Relaxed structures from a DFT study of Al on Si's site near the interface of Si3N4 on the polar faces of Al0.25Ga0.75N

They can include metastable forms and reference structures, such as a clean host or a free molecule. Learned potentials proposed many of the starting structures, and made any amorphous part.

A periodic cell (Al21Ga55H21N146Si49, net moment 1 μB), relaxed in r2SCAN:
292
Lattice="11.4786 0 0 -0.4415 11.4701 0 -0.3003 -0.2072 23.7841" pbc="T T T"
H 7.234 10.325 0.026
N 10.195 1.204 0.474
N 0.044 6.631 0.539
N 9.172 4.41 0.68
N 6.985 1.984 0.78
N 3.828 2.721 0.83
N 0.749 3.524 0.833
N 6.087 5.031 0.764
N 2.122 8.902 0.834
N 10.558 9.683 0.814
N 4.296 11.089 0.781
N 1.63 0.42 0.937
N 3.099 5.809 0.94
N 8.299 7.372 0.917
N 5.239 8.047 0.905
N 7.459 10.427 1.005
Ga 8.737 2.501 1.238
Ga 10.137 7.858 1.324
Al 9.243 10.97 1.304
Ga 6.529 0.285 1.425
Ga 3.351 0.901 1.434
Al 0.4 1.682 1.35
Ga 5.684 3.194 1.394
Ga 10.95 4.873 1.396
Ga 7.832 5.574 1.442
Al 4.76 6.273 1.445
Ga 1.79 7.053 1.371
Al 0.834 10.191 1.404
Ga 2.575 4.102 1.451
Ga 6.982 8.634 1.54
Ga 3.897 9.335 1.49
N 8.783 2.518 3.246
N 9.22 10.938 3.223
N 0.352 1.757 3.264
N 10.959 4.847 3.307
N 10.097 7.842 3.285
N 0.855 10.078 3.315
N 6.519 0.21 3.37
N 3.482 0.958 3.379
N 5.654 3.325 3.352
N 2.569 4.059 3.398
N 7.819 5.549 3.365
N 4.818 6.332 3.368
N 1.73 7.113 3.367
N 6.941 8.614 3.447
N 3.89 9.322 3.415
Ga 1.676 0.447 3.913
Ga 10.09 1.243 3.932
Ga 6.99 2.018 3.925
Ga 9.195 4.288 3.947
Al 3.036 5.83 3.92
Ga 10.54 9.649 3.92
Ga 3.895 2.757 3.983
Ga 0.799 3.519 3.96
Al 6.081 5.059 3.971
Ga -0.039 6.61 3.987
Ga 8.326 7.344 3.972
Al 5.209 8.081 4.01
Al 2.13 8.857 3.989
Ga 7.448 10.436 3.962
Ga 4.334 11.146 4.028
N 2.99 5.843 5.846
N 1.683 0.46 5.885
N 10.088 1.229 5.882
N 6.978 1.961 5.894
N 3.885 2.751 5.925
N 0.767 3.544 5.914
N 9.243 4.301 5.896
N 6.099 5.045 5.856
N -0.039 6.558 5.938
N 8.326 7.36 5.908
N 5.182 8.131 5.89
N 2.156 8.85 5.891
N 10.526 9.648 5.872
N 7.412 10.456 5.915
N 4.357 11.129 5.978
Al 6.535 0.217 6.52
Ga 8.752 2.498 6.505
Ga 5.659 3.26 6.528
Ga 2.56 4.05 6.52
Al 10.974 4.8 6.517
Ga 7.866 5.559 6.498
Ga 4.764 6.321 6.512
Al 1.713 7.094 6.487
Ga 10.103 7.872 6.53
Ga 6.969 8.643 6.501
Al 3.882 9.367 6.519
Ga 0.821 10.143 6.538
Ga 9.204 10.918 6.528
Ga 3.442 0.964 6.557
Ga 0.374 1.738 6.551
N 6.521 0.222 8.421
N 8.746 2.498 8.444
N 10.982 4.784 8.411
N 7.818 5.556 8.435
N 1.72 7.09 8.378
N 6.935 8.626 8.448
N 3.909 9.33 8.411
N 3.409 0.999 8.519
N 0.405 1.699 8.52
N 5.617 3.285 8.484
N 2.602 4.004 8.484
N 4.815 6.319 8.473
N 10.093 7.904 8.473
N 0.835 10.184 8.507
N 9.205 10.916 8.474
Ga 9.19 4.303 9.026
Al 6.094 5.033 9.044
Ga -0.047 6.594 9.022
Ga 8.305 7.361 9.027
Al 5.208 8.093 9.02
Ga 10.076 1.233 9.106
Ga 6.969 2.003 9.085
Al 3.889 2.751 9.1
Ga 0.829 3.512 9.129
Ga 3.013 5.81 9.086
Ga 2.137 8.854 9.106
Ga 7.419 10.422 9.056
Ga 4.299 11.137 9.061
Al 1.701 0.446 9.156
Ga 10.546 9.691 9.178
N 9.184 4.297 10.943
N 6.106 5.007 10.929
N -0.016 6.626 10.938
N 5.195 8.097 10.917
N 10.058 1.289 11.049
N 3.891 2.751 11.002
N 2.969 5.831 11.048
N 8.322 7.394 10.953
N 7.419 10.44 11.008
N 4.255 11.053 11.005
N 1.66 0.436 11.068
N 7.022 1.992 11.052
N 0.814 3.489 11.136
N 2.162 8.796 11.078
N 10.542 9.752 11.178
Ga 10.948 4.859 11.533
Ga 4.788 6.282 11.549
Ga 6.967 8.637 11.501
Ga 6.452 0.199 11.572
Al 0.34 1.693 11.649
Al 8.776 2.567 11.596
Ga 5.658 3.238 11.645
Ga 7.847 5.603 11.579
Ga 10.114 7.897 11.613
Al 3.902 9.279 11.594
Ga 3.438 0.952 11.715
Ga 2.607 4.038 11.748
Al 1.663 7.055 11.676
Ga 9.128 11.02 11.756
Ga 0.911 10.106 11.858
H 0.242 1.496 13.227
H 3.549 1.038 13.272
N 6.189 -0.03 13.432
N 8.922 2.878 13.401
N 10.75 5.184 13.446
N 7.999 5.741 13.462
N 5.024 6.197 13.463
N 10.114 7.867 13.477
N 6.889 8.667 13.488
N 1.441 7.068 13.565
N 4.003 8.737 13.568
N 5.584 3.191 13.684
N 3.007 4.296 13.69
N 1.519 9.781 13.818
N 8.494 11.311 13.789
H 6.567 3.388 13.911
H -0.076 4.504 13.86
Si 9.07 4.535 13.919
Al 8.427 7.469 14.02
H 4.143 9.684 13.956
Si -0.21 6.821 14.114
Si 5.434 7.729 14.071
Si 6.933 10.425 14.133
Si 4.663 4.693 14.224
H 0.462 2.655 14.287
Si 2.353 8.318 14.331
H 9.269 10.885 14.345
Si 5.83 1.238 14.557
Si 8.727 1.631 14.603
N 0.55 3.398 14.995
Si 0.881 10.588 15.113
Si 2.144 3.947 15.156
N 7.235 1.636 15.334
N 1.533 0.795 15.361
N 9.192 4.339 15.592
N 10.669 10.64 15.556
N 4.681 0.464 15.748
N 10.086 1.815 15.734
N 3.34 2.785 15.705
N 5.699 7.666 15.765
N 8.49 7.941 15.799
N 6.584 10.155 15.781
N -0.375 6.796 15.878
Si 10.581 3.446 16.002
N 4.746 4.851 15.955
N 2.813 8.043 16.017
Si -0.114 0.804 16.126
Si 3.047 1.171 16.09
H 9.065 5.152 16.178
N 1.957 5.277 16.264
Si 7.055 8.584 16.371
Si 4.582 3.36 16.841
Si 9.822 7.61 16.775
Si 4.379 7.945 16.762
N 1.299 10.032 16.755
Si 5.308 10.876 16.76
H 6.445 2.094 16.908
Si 0.482 5.752 17.014
Si 3.461 5.412 17.06
Si -0.348 10.209 17.175
N 4.254 9.593 17.382
N 11.063 4.198 17.45
Si 2.521 9.182 17.463
N 5.696 2.355 17.586
H 6.822 6.069 17.705
N 2.624 1.365 17.75
N 10.351 8.92 17.838
N -0.125 0.331 17.871
N 6.867 0.113 18.042
N 3.503 4.002 18.03
N 9.415 6.446 17.963
N 4.074 6.711 17.963
H 1.966 0.67 18.082
N 7.064 8.772 18.064
H 8.781 2.125 18.42
N 0.614 6.735 18.457
Si 7.94 6.006 18.659
Si 2.681 2.73 18.781
Si 7.377 10.364 18.769
Si 10.057 3.886 18.894
Si 5.93 1.275 19.008
N 9.634 2.203 18.972
N 8.356 4.434 19.194
Si 10.574 6.513 19.246
N 2.111 8.853 19.197
Si 10.364 0.691 19.278
N 8.989 10.673 19.376
Si 10.129 9.301 19.525
Si 6.504 8.13 19.616
Si 4.283 6.286 19.691
N 4.989 -0.058 19.82
N 1.306 3.027 19.806
Si 1.614 7.267 19.798
N 10.93 4.965 19.931
N 3.815 2.311 19.974
N 5.427 4.906 20.015
N 2.575 5.856 20.127
N 7.506 6.863 20.124
N 6.405 2.479 20.233
N 9.912 7.774 20.197
N 4.894 7.928 20.154
N 6.644 9.763 20.209
N 2.149 0.327 20.345
Si 7.118 4.045 20.292
Si 1.725 10.071 20.441
Si 1.126 4.649 20.462
N -0.017 9.892 20.493
Si 3.779 0.75 20.646
Si 4.901 3.373 20.611
Si 4.787 9.75 20.676
Si 1.131 1.601 20.898
N 10.99 0.949 20.995
H -0.374 10.709 21.003
Si 8.703 7.377 21.341
N 0.72 7.364 21.421
H 0.188 8.235 21.387
N 3.139 9.888 21.54
Si 7.265 10.1 21.8
N 8.37 0.289 22.023
N 7.349 4.325 22.034
N 0.78 4.827 22.179
N 9.553 6.028 22.223
N 8.211 8.749 22.198
N 4.069 0.951 22.328
N 4.509 3.653 22.265
N 5.53 10.157 22.285
H 7.566 0.838 22.353
Si 9.809 1.263 22.374
N 1.668 2.3 22.387
N 10.107 3.04 22.38
H 5.473 6.146 22.391
Si -0.154 6.24 22.502
Si 8.958 4.407 22.689
Si 5.766 4.755 22.795
Si 4.045 10.84 22.818
Si 3.421 2.421 22.894
Si 0.37 3.351 22.893
H 1.898 8.673 23.596
H 10.202 9.45 23.573
H 7.939 7.329 23.691
H 4.969 7.899 23.668

A periodic cell (Al21Ga55H21N146Si49, charge +1), relaxed in r2SCAN:
292
Lattice="11.4786 0 0 -0.4415 11.4701 0 -0.3003 -0.2072 23.7841" pbc="T T T"
H 7.235 10.319 0.025
N 10.197 1.202 0.471
N 0.044 6.63 0.536
N 9.173 4.407 0.678
N 6.987 1.981 0.775
N 3.83 2.719 0.829
N 0.75 3.522 0.833
N 6.089 5.028 0.763
N 2.124 8.9 0.831
N 10.56 9.681 0.811
N 4.298 11.087 0.781
N 1.633 0.42 0.943
N 8.3 7.37 0.915
N 5.241 8.045 0.902
N 3.097 5.806 0.952
N 7.46 10.424 1.004
Ga 8.737 2.498 1.241
Ga 10.136 7.858 1.326
Al 9.244 10.967 1.304
Ga 6.533 0.282 1.428
Ga 3.359 0.899 1.438
Al 0.397 1.682 1.352
Ga 5.688 3.19 1.396
Ga 10.949 4.871 1.398
Ga 7.835 5.572 1.444
Al 4.77 6.273 1.445
Ga 1.783 7.057 1.375
Al 0.835 10.186 1.405
Ga 2.573 4.09 1.455
Ga 6.984 8.632 1.542
Ga 3.899 9.333 1.491
N 8.786 2.515 3.245
N 9.223 10.936 3.222
N 0.355 1.754 3.264
N 10.961 4.845 3.307
N 10.099 7.84 3.284
N 0.857 10.077 3.313
N 6.522 0.208 3.37
N 3.484 0.956 3.379
N 5.657 3.322 3.351
N 2.572 4.059 3.397
N 7.821 5.547 3.364
N 4.818 6.329 3.364
N 1.733 7.111 3.364
N 6.943 8.612 3.447
N 3.893 9.32 3.414
Ga 1.678 0.445 3.918
Ga 10.092 1.24 3.932
Ga 6.994 2.015 3.928
Ga 9.197 4.286 3.948
Al 3.038 5.829 3.925
Ga 10.542 9.648 3.921
Ga 3.899 2.755 3.984
Ga 0.8 3.517 3.961
Al 6.084 5.056 3.97
Ga -0.038 6.608 3.987
Ga 8.328 7.342 3.973
Al 5.211 8.08 4.01
Al 2.134 8.857 3.99
Ga 7.451 10.434 3.963
Ga 4.338 11.144 4.029
N 2.994 5.841 5.846
N 1.687 0.458 5.886
N 10.092 1.227 5.882
N 6.981 1.959 5.895
N 3.888 2.75 5.924
N 0.771 3.542 5.913
N 9.247 4.299 5.897
N 6.102 5.044 5.856
N -0.035 6.556 5.938
N 8.33 7.358 5.909
N 5.185 8.129 5.89
N 2.159 8.849 5.89
N 10.53 9.646 5.872
N 7.416 10.454 5.915
N 4.361 11.128 5.978
Al 6.539 0.215 6.519
Ga 8.756 2.497 6.504
Ga 5.662 3.258 6.527
Ga 2.564 4.049 6.52
Al 10.978 4.798 6.516
Ga 7.869 5.557 6.496
Ga 4.769 6.319 6.512
Al 1.717 7.093 6.486
Ga 10.106 7.87 6.527
Ga 6.972 8.642 6.498
Al 3.886 9.365 6.518
Ga 0.825 10.141 6.538
Ga 9.208 10.916 6.527
Ga 3.446 0.962 6.557
Ga 0.378 1.737 6.55
N 6.524 0.22 8.421
N 8.751 2.497 8.445
N 10.988 4.782 8.412
N 7.823 5.553 8.437
N 1.724 7.09 8.377
N 6.939 8.626 8.448
N 3.913 9.329 8.411
N 3.414 0.998 8.52
N 0.41 1.698 8.52
N 5.621 3.283 8.483
N 2.607 4.004 8.483
N 4.821 6.317 8.472
N 10.098 7.902 8.473
N 0.839 10.184 8.508
N 9.21 10.915 8.476
Ga 9.196 4.301 9.021
Al 6.098 5.029 9.04
Ga -0.041 6.592 9.016
Ga 8.307 7.36 9.019
Al 5.212 8.091 9.016
Ga 10.082 1.233 9.102
Ga 6.973 2.001 9.078
Al 3.892 2.75 9.1
Ga 0.838 3.51 9.128
Ga 3.019 5.81 9.084
Ga 2.142 8.853 9.101
Ga 7.423 10.422 9.051
Ga 4.302 11.136 9.058
Al 1.706 0.446 9.154
Ga 10.551 9.689 9.171
N 9.19 4.296 10.944
N 6.113 5 10.931
N -0.01 6.623 10.935
N 8.326 7.393 10.95
N 5.201 8.094 10.916
N 10.064 1.29 11.048
N 7.027 1.989 11.049
N 3.894 2.753 11.002
N 2.977 5.835 11.043
N 7.424 10.439 11.009
N 4.26 11.051 11.005
N 1.666 0.437 11.069
N 0.822 3.488 11.136
N 2.166 8.796 11.076
N 10.547 9.748 11.182
Ga 10.96 4.854 11.521
Ga 4.793 6.278 11.545
Ga 6.97 8.637 11.492
Ga 6.455 0.198 11.565
Al 0.348 1.695 11.648
Al 8.778 2.563 11.585
Ga 5.659 3.228 11.636
Ga 7.852 5.602 11.559
Ga 10.12 7.891 11.591
Al 3.906 9.276 11.585
Ga 3.445 0.954 11.714
Al 1.671 7.055 11.668
Ga 9.134 11.021 11.742
Ga 2.613 4.046 11.764
Ga 0.92 10.109 11.849
H 0.24 1.491 13.227
H 3.571 1.04 13.274
N 6.191 -0.018 13.431
N 8.916 2.876 13.399
N 10.763 5.172 13.442
N 8.03 5.755 13.451
N 5.065 6.181 13.46
N 10.108 7.828 13.462
N 6.891 8.671 13.486
N 1.438 7.077 13.56
N 4.006 8.726 13.564
N 5.588 3.162 13.699
N 3.001 4.317 13.676
N 1.522 9.78 13.818
N 8.494 11.314 13.795
H 6.568 3.38 13.915
H -0.061 4.489 13.852
Si 9.09 4.529 13.916
Al 8.415 7.49 14.025
H 4.15 9.673 13.952
Si -0.196 6.802 14.117
Si 5.439 7.722 14.068
Si 6.928 10.43 14.126
Si 4.636 4.681 14.217
H 0.467 2.643 14.29
Si 2.356 8.319 14.325
H 9.269 10.885 14.348
Si 5.807 1.261 14.535
Si 8.746 1.616 14.591
N 0.559 3.388 14.997
Si 2.163 3.935 15.132
Si 0.884 10.585 15.113
N 7.238 1.648 15.319
N 1.536 0.79 15.367
N 9.199 4.336 15.589
N 10.671 10.634 15.554
N 4.688 0.467 15.748
N 10.089 1.809 15.73
N 3.35 2.773 15.713
N 5.706 7.672 15.763
N 8.496 7.954 15.798
N 6.584 10.166 15.777
N -0.373 6.791 15.878
Si 10.591 3.439 16.001
N 4.74 4.848 15.952
N 2.818 8.04 16.015
Si -0.11 0.8 16.126
Si 3.048 1.174 16.098
H 9.068 5.146 16.179
N 1.958 5.268 16.26
Si 7.058 8.594 16.37
Si 4.569 3.355 16.838
Si 9.826 7.609 16.776
Si 4.383 7.938 16.761
N 1.299 10.025 16.755
Si 5.305 10.881 16.755
H 6.45 2.111 16.926
Si 0.487 5.742 17.013
Si 3.459 5.409 17.058
Si -0.348 10.206 17.174
N 4.25 9.592 17.373
N 11.063 4.193 17.451
Si 2.518 9.176 17.466
N 5.688 2.353 17.59
H 6.824 6.065 17.7
N 2.622 1.352 17.76
N 10.354 8.916 17.84
N -0.126 0.328 17.87
N 6.863 0.115 18.039
N 3.502 4.005 18.04
N 9.416 6.444 17.962
N 4.074 6.71 17.961
H 1.974 0.653 18.102
N 7.062 8.776 18.061
H 8.77 2.124 18.439
N 0.616 6.729 18.457
Si 7.94 6.002 18.655
Si 2.681 2.726 18.782
Si 7.376 10.367 18.771
Si 10.058 3.881 18.894
Si 5.92 1.272 19.01
N 9.634 2.201 18.973
N 8.36 4.433 19.195
Si 10.575 6.513 19.245
N 2.111 8.849 19.197
Si 10.365 0.69 19.279
N 8.989 10.672 19.374
Si 10.128 9.303 19.525
Si 6.506 8.131 19.614
Si 4.285 6.284 19.688
N 4.989 -0.066 19.819
N 1.31 3.024 19.811
Si 1.616 7.263 19.8
N 10.94 4.965 19.927
N 3.824 2.302 19.966
N 5.431 4.905 20.01
N 2.579 5.855 20.129
N 7.509 6.863 20.119
N 6.406 2.48 20.225
N 9.91 7.773 20.196
N 4.896 7.926 20.15
N 6.645 9.763 20.208
N 2.149 0.323 20.346
Si 7.122 4.044 20.294
Si 1.724 10.068 20.444
Si 1.137 4.646 20.466
N -0.017 9.888 20.494
Si 3.779 0.744 20.647
Si 4.9 3.373 20.608
Si 4.787 9.744 20.68
Si 1.131 1.596 20.901
N 10.99 0.943 20.995
H -0.375 10.705 21.005
Si 8.702 7.373 21.344
N 0.714 7.36 21.415
H 0.189 8.236 21.387
N 3.139 9.884 21.54
Si 7.265 10.1 21.802
N 8.369 0.288 22.023
N 7.351 4.321 22.032
N 0.783 4.825 22.179
N 9.556 6.022 22.216
N 8.21 8.746 22.195
N 4.072 0.948 22.326
N 4.508 3.651 22.262
N 5.529 10.153 22.284
H 7.569 0.831 22.372
Si 9.809 1.259 22.377
N 1.669 2.294 22.389
N 10.11 3.038 22.375
H 5.474 6.141 22.387
Si -0.155 6.237 22.505
Si 8.959 4.402 22.691
Si 5.768 4.752 22.796
Si 4.047 10.837 22.821
Si 3.422 2.417 22.895
Si 0.37 3.347 22.894
H 1.901 8.671 23.594
H 10.205 9.448 23.571
H 7.938 7.326 23.69
H 4.973 7.9 23.665

A periodic cell (Al21Ga55H21N146Si49, charge -1), relaxed in r2SCAN:
292
Lattice="11.4786 0 0 -0.4415 11.4701 0 -0.3003 -0.2072 23.7841" pbc="T T T"
H 7.236 10.333 0.022
N 10.195 1.204 0.475
N 0.043 6.631 0.537
N 9.172 4.41 0.678
N 6.986 1.985 0.78
N 3.828 2.721 0.828
N 0.748 3.524 0.832
N 6.088 5.032 0.76
N 2.121 8.903 0.83
N 10.558 9.684 0.81
N 4.298 11.087 0.78
N 1.63 0.421 0.937
N 3.099 5.811 0.938
N 8.299 7.374 0.912
N 5.239 8.047 0.9
N 7.46 10.429 1.002
Ga 8.739 2.501 1.235
Al 0.4 1.683 1.347
Ga 10.137 7.858 1.32
Al 9.243 10.972 1.302
Ga 6.528 0.285 1.423
Ga 3.353 0.901 1.429
Ga 5.683 3.196 1.388
Ga 2.575 4.102 1.446
Ga 10.949 4.875 1.392
Ga 7.832 5.575 1.437
Al 4.762 6.273 1.439
Ga 1.788 7.053 1.366
Al 0.834 10.192 1.401
Ga 6.982 8.636 1.534
Ga 3.896 9.335 1.487
N 8.784 2.52 3.243
N 9.22 10.941 3.221
N 0.352 1.76 3.261
N 5.655 3.328 3.347
N 10.959 4.849 3.304
N 10.097 7.845 3.281
N 0.854 10.079 3.312
N 6.519 0.212 3.367
N 3.483 0.96 3.374
N 2.569 4.062 3.393
N 7.819 5.552 3.36
N 4.819 6.335 3.362
N 1.73 7.116 3.362
N 6.941 8.617 3.442
N 3.89 9.324 3.411
Ga 1.676 0.449 3.912
Ga 10.091 1.246 3.931
Ga 6.99 2.021 3.923
Ga 9.196 4.291 3.945
Al 3.036 5.833 3.916
Ga 10.54 9.651 3.92
Ga 3.895 2.76 3.98
Ga 0.799 3.522 3.958
Al 6.082 5.062 3.967
Ga -0.039 6.613 3.985
Ga 8.326 7.347 3.969
Al 5.209 8.084 4.007
Al 2.13 8.86 3.987
Ga 7.448 10.439 3.961
Ga 4.335 11.149 4.026
N 2.99 5.848 5.839
N 1.683 0.464 5.881
N 10.088 1.233 5.879
N 6.978 1.965 5.889
N 3.886 2.756 5.918
N 0.767 3.549 5.909
N 9.244 4.306 5.892
N 6.1 5.05 5.85
N -0.039 6.562 5.933
N 8.327 7.365 5.903
N 5.183 8.137 5.885
N 2.156 8.855 5.886
N 10.527 9.652 5.868
N 7.412 10.46 5.911
N 4.358 11.134 5.973
Al 6.536 0.221 6.521
Ga 8.752 2.503 6.506
Ga 5.659 3.265 6.528
Ga 2.561 4.056 6.52
Al 10.975 4.805 6.518
Ga 7.866 5.564 6.498
Ga 4.765 6.326 6.512
Al 1.713 7.099 6.486
Ga 10.103 7.876 6.532
Ga 6.969 8.647 6.502
Al 3.883 9.372 6.519
Ga 0.822 10.148 6.54
Ga 9.204 10.922 6.531
Ga 3.443 0.969 6.558
Ga 0.375 1.743 6.552
N 6.521 0.228 8.418
N 8.746 2.504 8.44
N 10.984 4.79 8.407
N 7.82 5.562 8.432
N 1.718 7.099 8.371
N 6.935 8.632 8.445
N 3.909 9.337 8.407
N 3.41 1.006 8.513
N 0.405 1.706 8.515
N 5.618 3.292 8.477
N 2.602 4.011 8.476
N 4.817 6.326 8.464
N 10.093 7.91 8.47
N 0.835 10.191 8.503
N 9.205 10.921 8.473
Ga 9.192 4.31 9.03
Al 6.094 5.04 9.046
Ga -0.046 6.6 9.026
Ga 8.305 7.366 9.033
Al 5.208 8.099 9.023
Ga 10.076 1.239 9.109
Ga 6.968 2.011 9.09
Al 3.888 2.76 9.105
Ga 0.834 3.52 9.139
Ga 3.013 5.818 9.09
Ga 2.138 8.86 9.111
Ga 7.419 10.429 9.063
Ga 4.299 11.144 9.066
Al 1.702 0.453 9.157
Ga 10.547 9.698 9.185
N 9.185 4.303 10.942
N 6.105 5.015 10.923
N -0.016 6.633 10.937
N 5.195 8.107 10.914
N 10.057 1.294 11.046
N 7.022 1.999 11.049
N 3.889 2.763 10.993
N 2.966 5.846 11.031
N 8.322 7.401 10.954
N 7.418 10.447 11.01
N 4.256 11.062 11.004
N 1.661 0.443 11.061
N 0.814 3.494 11.132
N 2.163 8.808 11.076
N 10.543 9.76 11.179
Ga 10.953 4.864 11.539
Ga 6.965 8.642 11.509
Ga 6.45 0.209 11.582
Al 0.342 1.699 11.648
Al 8.776 2.573 11.599
Ga 7.843 5.606 11.587
Ga 4.78 6.288 11.556
Ga 10.115 7.903 11.622
Al 3.904 9.288 11.6
Ga 3.438 0.971 11.716
Ga 5.651 3.246 11.654
Al 1.666 7.063 11.682
Ga 2.607 4.058 11.791
Ga 9.127 11.027 11.766
Ga 0.916 10.117 11.869
H 0.239 1.467 13.22
H 3.543 1.039 13.271
N 6.183 -0.024 13.438
N 8.932 2.88 13.401
N 10.765 5.189 13.448
N 8.01 5.738 13.461
N 5.032 6.202 13.455
N 10.111 7.878 13.482
N 6.89 8.671 13.49
N 1.429 7.106 13.555
N 4.005 8.747 13.567
N 5.579 3.197 13.668
N 2.981 4.322 13.655
N 1.532 9.81 13.818
N 8.491 11.314 13.789
H 6.552 3.408 13.915
H -0.055 4.514 13.868
Si 9.082 4.539 13.918
Al 8.428 7.465 14.02
H 4.148 9.692 13.959
Si -0.203 6.835 14.11
Si 5.432 7.722 14.068
Si 6.928 10.431 14.138
Si 4.601 4.688 14.196
H 0.461 2.637 14.289
Si 2.35 8.332 14.325
H 9.265 10.889 14.346
Si 5.809 1.25 14.567
Si 8.719 1.64 14.61
N 0.564 3.381 14.991
Si 2.189 3.903 15.107
Si 0.883 10.6 15.117
N 7.227 1.638 15.335
N 1.525 0.799 15.38
N 9.209 4.337 15.589
N 10.668 10.637 15.558
N 10.082 1.812 15.739
N 3.375 2.739 15.7
N 4.679 0.436 15.762
N 5.698 7.664 15.764
N 8.489 7.933 15.801
N 6.59 10.152 15.786
N 4.722 4.843 15.938
N -0.37 6.794 15.878
Si 10.6 3.44 15.992
N 2.811 8.05 16.012
Si -0.114 0.804 16.131
Si 3.04 1.174 16.122
H 9.082 5.147 16.178
N 1.957 5.248 16.248
Si 7.054 8.579 16.368
Si 4.555 3.339 16.823
Si 9.826 7.603 16.77
Si 4.374 7.932 16.758
N 1.298 10.031 16.76
Si 5.303 10.864 16.759
H 6.435 2.091 16.91
Si 3.453 5.39 17.047
Si 0.499 5.737 16.999
Si -0.35 10.205 17.173
N 11.064 4.19 17.45
N 4.259 9.576 17.396
Si 2.524 9.177 17.457
N 5.692 2.355 17.591
H 6.818 6.065 17.706
N 2.623 1.34 17.783
N 10.351 8.914 17.838
N -0.138 0.322 17.875
N 6.868 0.105 18.046
N 3.506 4.003 18.049
N 9.413 6.44 17.96
N 4.063 6.698 17.956
N 7.068 8.765 18.064
H 2.048 0.61 18.174
H 8.788 2.119 18.405
N 0.618 6.724 18.453
Si 7.94 6.001 18.655
Si 2.681 2.728 18.776
Si 7.376 10.357 18.768
Si 10.059 3.88 18.887
Si 5.931 1.275 18.996
N 9.627 2.198 18.979
N 8.354 4.43 19.193
Si 10.577 6.505 19.236
N 2.108 8.849 19.2
Si 10.359 0.684 19.276
N 8.986 10.663 19.386
Si 10.13 9.295 19.523
Si 6.5 8.122 19.61
Si 4.277 6.274 19.676
N 4.986 -0.06 19.823
N 1.298 3.021 19.808
Si 1.615 7.261 19.792
N 10.927 4.961 19.931
N 3.794 2.314 19.997
N 5.431 4.905 20.025
N 2.573 5.853 20.136
N 7.506 6.859 20.123
N 6.398 2.474 20.235
N 9.916 7.766 20.194
N 4.892 7.919 20.15
N 6.641 9.755 20.208
Si 7.113 4.04 20.287
N 2.147 0.316 20.367
Si 1.723 10.062 20.448
Si 1.125 4.645 20.457
N -0.02 9.885 20.5
Si 3.777 0.75 20.649
Si 4.896 3.371 20.607
Si 4.785 9.744 20.671
Si 1.131 1.598 20.897
N 10.987 0.944 20.998
H -0.376 10.705 21.004
Si 8.704 7.373 21.333
N 0.72 7.363 21.425
H 0.184 8.232 21.387
N 3.141 9.876 21.547
Si 7.266 10.092 21.795
N 8.37 0.283 22.025
N 7.351 4.319 22.033
N 0.778 4.825 22.178
N 9.553 6.026 22.223
N 8.215 8.744 22.196
H 7.564 0.833 22.347
N 4.071 0.945 22.333
N 4.511 3.651 22.268
N 5.532 10.15 22.286
Si 9.809 1.26 22.367
N 1.666 2.296 22.39
N 10.106 3.037 22.381
H 5.48 6.148 22.392
Si -0.155 6.238 22.496
Si 8.958 4.405 22.685
Si 5.768 4.755 22.787
Si 4.047 10.833 22.814
Si 3.421 2.419 22.888
Si 0.37 3.349 22.89
H 1.899 8.674 23.592
H 10.201 9.45 23.57
H 7.942 7.333 23.685
H 4.968 7.903 23.663
